Computed values

Mn2Pd3Sb in #164
functional: DFT (r2SCAN)
mean Bader basin volume V_Bader of Mn: 11.7 Å^3
mean Bader basin volume V_Bader of Pd: 18.1 Å^3
mean Bader basin volume V_Bader of Sb: 19.0 Å^3

La3Pt4Sn4 in #71
functional: DFT (r2SCAN)
G-modulus: 38.9 GPa
modulus of elasticity: 104 GPa
Poisson ratio: 0.34
crystal density: 10.9 g cm⁻³
bulk modulus of elasticity: 105 GPa
universal anisotropy factor A_U: 0.38